Calculated properties

hexagonal Y2HfCu6 intermetallic (P6/mmm) by DFT (LDA) => calculated bandgap energy 0.00 eV
monoclinic Hf4Pt3Ag intermetallic (Pm) by rMS-RPBEl => calculated bandgap energy 0.00 eV
triclinic CuAgCdGeSe2Te2 (P1), ε_[010] = -2%, uniaxial by SCAN+rVV10 (remark: doubtful: the gap is so narrow that the bands may be crossed or inverted) => calculated bandgap energy 0.09 eV
rhombohedral Si7Ge2Sn5 (R3m), P = 4 GPa by GW (G₀W₀@r²SCAN) => calculated bandgap energy 0.65 eV
cubic ruthenium bismuth oxide (RuBiO3) (Pm-3m) by vdW-DF => calculated bandgap energy 0.00 eV
rhombohedral Ag2CuAl4 intermetallic (R3m), under biaxial strain of -3% in the (0001) plane by DFT-HSE06 => calculated bandgap energy 0.00 eV
Ir5Ni3 (I-4m2) by HISS+SOC => calculated bandgap energy 0.00 eV
orthorhombic ordered MoGe0.75Sn0.25 (Amm2), P = 1 GPa by DFT-HSE06 => calculated bandgap energy 0.00 eV
BaEuAg2Cu2Ge4 (C222), +2% uniaxial strain along [001], other dimensions held by DFT-HSE06 => calculated bandgap energy 0.00 eV
rhombohedral TaWCo3Cu intermetallic (R3m) by DFT-HSE06 => calculated bandgap energy 0.00 eV
monoclinic AgCu2In5 intermetallic (Cm), (001) biaxial strain, ε∥ = -2.4%, ε⊥ = 0 by HSE12 => calculated bandgap energy 0.00 eV
rhombohedral lead aluminum zirconium oxide (PbAl2ZrO6) (R32) by DD-RSH-CAM => calculated bandgap energy 3.84 eV
tetragonal zirconium ruthenium germanide (Zr2RuGe2) (P4/mbm), ε_[110] = -0.5%, uniaxial by DFT-r2SCAN => calculated bandgap energy 0.00 eV
tetragonal TaPt2Al5 intermetallic (I4/mmm), lattice parameters set to TaNi2Al5 values by DFT-HSE06 => calculated bandgap energy 0.00 eV
tetragonal yttrium rhodium phosphide (YRhP) (I41md) by HSE12s => calculated bandgap energy 0.00 eV
trigonal ZrNb3C2P2 (P3m1) by vdW-DF3-opt1 => calculated bandgap energy 0.00 eV
monoclinic barium calcium yttrium oxide (BaCaY2O8) (Cm) by DFT-PBEsol => calculated bandgap energy 0.00 eV
cubic LiCu3 intermetallic (Pm-3m) by optB86b-vdW => calculated bandgap energy 0.00 eV
monoclinic potassium niobium sulfide (K3Nb2S11) (C2/c) by mTASK => calculated bandgap energy 2.24 eV
rhombohedral Fr3Rb2AgSbP (R3m) by DFT-HSE06 => calculated bandgap energy 1.13 eV
rhombohedral chromium molybdenum carbide (CrMo2C2) (R-3m), lattice parameters set to VMo2C2 values by r²SCAN+rVV10 => calculated bandgap energy 0.00 eV
hexagonal SiHBr3 (P63), P = 4 GPa by HSE06+D3 => calculated bandgap energy 5.53 eV
cubic perovskite lanthanum orthoferrite by DFT-r2SCAN => calculated bandgap energy 0.00 eV
trigonal vanadium molybdenum oxide (VMo2O8) (P-3m1) by v2-sregTM => calculated bandgap energy 0.00 eV
trigonal titanium molybdenum vanadium nitride (TiMo3V2N6) (P3m1) by PBEsol+DMFT => calculated bandgap energy 0.00 eV
SbS (P-3m1) by DFT-HSE06 => calculated bandgap energy 0.00 eV
tetragonal Au4Cu3In intermetallic (I4/mmm) by DFT-HSE06 => calculated bandgap energy 0.00 eV
monoclinic PdGeSe4 (P2/m), under biaxial strain of +3% in the (100) plane by r²SCAN+rVV10 => calculated bandgap energy 0.00 eV
β-acetonitrile (MeCN), P = 6 GPa by HSE06+D3 => calculated bandgap energy 7.13 eV
trigonal Sr2SH2 (P-3m1) by DFT-HSE06 => calculated bandgap energy 2.83 eV
monoclinic Cd4Cu2S5O (C2/m), P = 5 GPa by DFT-HSE06 => calculated bandgap energy 0.00 eV
tetragonal La2Ni2SnSiAs2 (P4mm), under biaxial strain of -0.5% in the (001) plane by DFT-HSE06 => calculated bandgap energy 0.00 eV